Simulation summary

Y2BiS in R-3m by r2SCAN+rVV10 => electric field gradient (EFG) V$_{zz}$ at yttrium nuclei 0.51 ×10²¹ V/m², electric field gradient asymmetry η at the yttrium nucleus 0.00, electric field gradient (EFG) V$_{zz}$ at bismuth nuclei 4.66 ×10²¹ V/m², electric field gradient asymmetry η at the bismuth nucleus 0.00, size of the Bi NMR quadrupolar coupling C$_Q$ 47.5 MHz, frequency of the uppermost Bi NQR line 7.92 MHz
monoclinic InCu$_2$Ca$_2$ in C2/c by r²SCAN => formation energy per atom -0.3 eV atom⁻¹
monoclinic Cr$_2$MnK$_2$S$_6$ in C2/m by r²SCAN => E above hull 3 meV atom⁻¹, cohesive energy E$_c$ 3.86 eV atom⁻¹, ρ$_{calc}$ 3.01 g/cc
LaBeH5 in Imm2 by r²SCAN => average volume per atom 9 Å³/atom
monoclinic Sc$_5$YS$_6$ in C2/m by r²SCAN => G 56.9 GPa, modulus of elasticity 144 GPa, Poisson coefficient 0.27, ρ$_{calc}$ 3.83 g/cc, bulk modulus (K) 105 GPa, universal anisotropy index A^U 1.6
triclinic silver(II) triflate (AgC$_2$S$_2$O$_6$F$_6$) in P$\bar{1}$ by r2SCAN+rVV10 => mean Ag Bader volume 15.1 Å3, mean C Bader volume 3.2 Å3, mean S Bader volume 5.0 Å3, mean O Bader volume 15.6 Å3, mean F Bader volume 15.8 Å3
monoclinic Pt$_8$PdW$_2$ in C2/m by r²SCAN => density of states at the Fermi energy 0.80 per eV per atom
tetragonal AuCsO in I4/mmm by r2SCAN+rVV10 => hole effective mass along [001] 2.1 m₀
Sr3Bi2 in I-42d by r2SCAN+rVV10 => formation energy per atom -1.1 eV atom⁻¹
SrCaZnSbAs in Cmc21 by r2SCAN+rVV10 => electron density-of-states effective mass 0.48 m₀, electron effective density of states (Nc) at 300 K 8.3e+18 cm⁻³, energy difference between the first and second conduction bands 1.31 eV, hole eff. mass 0.33 m₀, effective hole mass for density of states calculations 0.38 m₀, effective density of states for holes at T = 300 K 5.8e+18 cm⁻³
trigonal Ta$_2$EuRa$_3$O$_9$ in P$\bar{3}$m1 by HSE06 => theoretical min. direct gap 1.02 eV
orthorhombic GaPdNi in Pnma by r²SCAN => CIELAB lightness 79, a* coordinate in CIELAB color space 1, colour coordinate b* 6, CIE 1976 a,b chroma 6
monoclinic Al$_3$Ag$_5$Mg$_2$ in C2/m by r²SCAN => stiffness matrix element C$_{46}$ 6.7 GPa
monoclinic In$_2$SrBa$_2$As$_4$ in C2/m by r2SCAN + SOC => r²SCAN energy gap with spin-orbit interaction 0.46 eV
monoclinic InAg$_2$CaCl$_8$ in P2/m by r2SCAN+rVV10 => electron density-of-states effective mass 9.5 m₀, electron effective density of states (Nc) at 300 K 7.3e+20 cm⁻³, energy distance to the next-lowest conduction band with the same spin orientation 2.34 eV, hole eff. mass 4.9 m₀, effective hole mass for density of states calculations 9.7 m₀, effective density of states for holes at T = 300 K 7.6e+20 cm⁻³
monoclinic ordered In$_2$Se$_{2.5}$S$_{0.5}$ in C2/m by r2SCAN+rVV10 => density of states at the Fermi energy 0.008 per eV per atom
BaNi6Al12 in R-3m by r²SCAN => size of the Ni NMR quadrupolar coupling C$_Q$ 3.12 MHz, frequency of the uppermost Ni NQR line 1.66 MHz
Ca2CoPdN in P4/mmm by r²SCAN => plasma frequency 1.36 eV, root-mean-square Fermi velocity 3.88 ×10⁵ m/s, electrical resistivity times electron MFP 115 ×10⁻¹⁶ Ω m², ħω_p,min 1.01 eV, largest principal plasma frequency 1.87 eV, product of bulk resistivity and mean free path (ρ$_{0λ}$) along the optimal axis 70.0 ×10⁻¹⁶ Ω m²
Fe2MnAl in P4mm by r²SCAN => CIELAB lightness 79, a* coordinate in CIELAB color space -1, colour coordinate b* 2, CIE 1976 a,b chroma 2
rhombohedral Cu$_6$PtPdBa$_2$ in R$\bar{3}$m by r²SCAN => size of the Cu NMR quadrupolar coupling C$_Q$ 39.0 MHz, frequency of the uppermost Cu NQR line 21.1 MHz
tetragonal NiScP$_2$ in P4/nmm by r²SCAN => mean Sc Bader volume 10.3 Å3, mean Ni Bader volume 10.8 Å3, mean P Bader volume 18.6 Å3
KIr2As2 in I4/mmm by r²SCAN => imaginary part of the interband dielectric function at 3 eV 12, imaginary part of the interband dielectric function at 5 eV 5.2
trigonal VNiSbO$_6$ in P$\bar{3}$1c by r2SCAN+U => average electron effective mass 2.00 m₀
triclinic FeSn$_2$V$_3$P$_6$O$_{24}$ in P1 by r2SCAN+U => magnitude of the spin contribution to the iron magnetic moment in the presence of SOC 3.96 μB